Computed values

Compound  Space group  System  Functional  Result
tetragonal FeNi<sub>3</sub>(100) slab  I4/mmm  slab thickness = 5.3 Å  DFT (PBEsol)  D(E) averaged from about 0.2 eV below to about 0.2 eV above E<sub>F</sub> 1.244 states/eV per atom; near-E<sub>F</sub> spin polarization -71.64 %; highest spin moment of any atom 3.094 μ_B
MnP-type PtSi(010) slab  -  slab thickness = 5.4 Å  DFT-LDA  D(E) averaged from about 0.4 eV below to about 0.4 eV above E<sub>F</sub> 0.421 states/eV per atom
trigonal WHfC(11-20) slab  P3m1  slab thickness = 4.6 Å  DFT (PBE)  D(E) averaged from about 0.2 eV below to about 0.2 eV above E<sub>F</sub> 0.560 states/eV per atom
trigonal GeBiSb<sub>3</sub>Te<sub>7</sub>  P3m1  neutral Bi<sub>i</sub> center, 36-atom supercell  rev-vdW-DF2  largest host-atom relaxation distance 0.460 Å